Calculated properties

Task: estimate the r2SCAN+rVV10 result for the reaction OH* + APTES → C9H22NO3Si* + H2O (APTES = (3-aminopropyl)triethoxysilane) on a-Al2O3 slab with 7.2 surface OH per nm² (1.11 nm² of surface per supercell) (remark: crowded by its periodic images; one patch of a glass that a learned potential made; the slab has a lower form).
Answer: Bader charge of the reacting Al atom at the transition state 2.58 e, Bader charge of the reacting O atom at the transition state -1.29 e, Bader charge of the reacting N atom at the transition state -1.42 e and Bader charge of the reacting H atom at the transition state 0.57 e